First-principles data

trigonal BaIrSbO6 (P312), neutral vacant oxygen site (Va(O)), calculated in a cell of 27 atoms / r²SCAN / calculated largest Eg near the Fermi energy 0.861 eV / calculated gap between the highest occupied and lowest unoccupied levels 0.000 eV
trigonal ordered Hg0.25Zn0.75Se0.5Te0.5 (P3m1), phosphorus-for-selenium substitution (P(Se)) (next to 4 Zn), 1 of 8 replaced / MS-B86bl (remark: doubtful: it includes the strain energy of another functional's geometry) / substitutional energy 1.2 eV
Ti4In2C (I41/amd) / PBEsol / DOS near EF (about ±0.4 eV) 0.771 states/eV per atom / G_VRH 69.53 GPa / isotropic Young's modulus in the Voigt–Reuss–Hill (VRH) scheme 177.7 GPa / C11 266.0 GPa / C12 73.48 GPa / C13 84.24 GPa
orthorhombic Hf2Pd2Au (Cmcm), (110)-oriented surface, d_slab = 9.3 Å / optB88-vdW (remark: doubtful: it includes the strain energy of another functional's geometry) / surface energy per unit area 2.0 J/m²